Computed values

When RuCo₃Cu₂ in Pmmm is calculated with MACE-MPA-0 (machine-learned potential), the incompressibility is 196 GPa. When ordered Hf₀.₅Ti₀.₅O₂ in Pc is calculated with PBE (remark: doubtful), the mh* (harmonic average over directions) is 2.812 m₀. When ordered Hf₀.₅Ti₀.₅RuO₄ in P2/m is calculated with PET-MAD-S 1.6 (machine-learned potential), the incompressibility is 218 GPa. When Ba₂SrPbO in P4/mmm (under biaxial strain of +3.6% in the (001) plane, other dimensions fixed) is calculated with PBEsol, the mean in-plane stress σ∥ (positive = tensile) is 2.699 GPa. When ordered AlSe₀.₂₅S₀.₇₅ in Pm is calculated with PBEsol, the lowest zone-center optical phonon frequency (negative if imaginary) is 64.99 cm⁻¹. We ran PBE on In3AsSb2 in Imm2 (-0.75% uniaxial strain along [100]) and found that its lowest zone-center optical phonon frequency (negative if imaginary) is 39.70 cm⁻¹. When TiHfCN in P4/mmm ([001] axis strained uniaxially by -0.8%) is calculated with PBEsol, the lowest zone-center optical phonon frequency (negative if imaginary) is 225.7 cm⁻¹. When RbLiGe2Cl6 in P4/mmm (at 3 GPa) is calculated with HSE06, the calculated energy band gap is 0.74 eV.